r²SCAN shifted to the HSE06 gap predicts that NaNbO3 [Pmn21, orthorhombic] has a zero-frequency electronic refractive index of 2.16, a high-frequency relative permittivity of 4.67, a RI at 589 nm of 2.24, a Δn(λ → ∞) of 0.068, a 589 nm birefringence of 0.085 and an Abbe number of 20.
DFT (r2SCAN) predicts that Sr3Pt4Ga4 [I-43m, cubic] has a wavelength of the dip in reflectivity of 410 nm and a reflectance at the dip of 34 %.